Calculated properties

We ran PBEsol on In2GaPSb2 [I-4m2] and found that its formation energy from the elements is -0.10 eV/atom.
When ordered CuIn0.5Al0.5O2 [P2/m, #10] (at 4.5 GPa) is calculated with mBJ, the conduction-band effective mass is 0.65 mₑ.
We ran EV93 on orthorhombic CHN and found that its calculated min. direct gap is 7.121 eV.
We ran PET-OMAD-S (machine-learned potential) on NaPbSb [P63mc] and found that its K_0 is 24 GPa.
When Fr2TiH6 [P-3m1, #164] (on the lattice of Fr2HfH6) is calculated with RS-DDH, the calculated band gap E_g is 3.85 eV.
We ran r2SCAN on LuMgSn2 [P4/nmm, #129] and found that its average volume per atom is 24.1 A^3/atom.
We ran MACE-MPA-0 (machine-learned potential) on Sc3Tl [Pm-3m, #221] and found that its frequency of the lowest Γ-point optical mode (negative values denote imaginary frequencies) is 100.4 cm-1.
We ran PBEsol on ordered Si0.3Ge0.7 [I-4m2, #119] (+0.8% uniaxial strain along [100]) and found that its average volume per atom is 22.0 A^3/atom.
When Mn2Fe3Pt3 [R-3m, #166] is calculated with r2SCAN (remark: not the ground state), the calculated band gap E_g is 0.00 eV.
When Lu6In2N [Fm-3m, #225] is calculated with TM, the density of states within about 0.2 eV of the Fermi energy is 0.872 states/eV per atom.
When SrTa2O6 [C2/m, #12] (+0.5% biaxial strain in the (100) plane) is calculated with BEEF-vdW, the E_strain is 0.330 meV per atom and the average in-plane stress (σ_xx + σ_yy)/2 (tensile > 0) is 0.925 GPa.
We ran r2SCAN on Pb2SnZnS4 [Pm, #6] and found that its photon energy at which the absorption coefficient reaches 10 μm⁻¹ is 2.370 eV, its reflectivity R(λ = 589 nm) is 29.81 %, its real part of the complex refractive index at 589 nm is 3.397, its 589 nm extinction coefficient is 0.161, its real part of the complex refractive index at 193 nm is 1.405 and its 193 nm extinction coefficient is 1.873.
We ran r2SCAN+D3(BJ) on Ti3S2Se4 [P3m1, #156] and found that its density is 4.626 g/cm^3, its mean nearest-neighbour distance is 2.487 Å, its cell length a is 3.490 Å, its c-axis lattice parameter is 17.82 Å and its mean Ti-site bond distance (CN = 6) is 2.503 Å.
When Cs2NaTbCl6 [Fm-3m] is calculated with r2SCANh, the average volume per atom is 31.2 A^3/atom.
When Sc6SeTe8 [P3m1, #156] (+1% biaxial strain in the (0001) plane) is calculated with r2SCAN+rVV10, the cell length a is 4.146 Å, the c-axis lattice parameter is 30.12 Å, the density is 5.070 g/cm^3, the mean nearest-neighbour distance is 2.858 Å, the smallest first-neighbour distance of scandium is 2.658 Å and the d_max from Sc to its first coordination shell is 3.059 Å.
We ran MACE-MPA-0 (machine-learned potential) on V3Hf4Ga [Pmmm, #47] and found that its formation energy from the elements is -0.02 eV/atom.